trigonal Mn3Li2F12 [P312] | a learned potential, on slabs that it relaxed and DFT didn't | average surface energy of the equilibrium crystal shape from slabs relaxed with a machine-learned potential rather than DFT: 0.59 J m⁻² | area fraction of the dominant facet family in the Wulff shape (MLIP-relaxed slabs, no DFT relaxation): 35 % | Wulff shape flatness (MLIP-relaxed slabs, no DFT relaxation): 1.46 | equilibrium morphology elongation (slabs optimised with an ML potential, not with DFT): 1 | Wulff shape sphericity (MLIP-relaxed slabs, no DFT relaxation): 0.94